SrPbNb2O6 (strontium lead niobium oxide) (Fm-3m, #225) by MACE-MPA-0 (machine-learned potential) (remark: doubtful: the cell and its end members may not have kept one structure) → energy relative to the composition-weighted average of PbNbO3 and SrNbO3 in their Pm-3m forms -2.194 meV per atom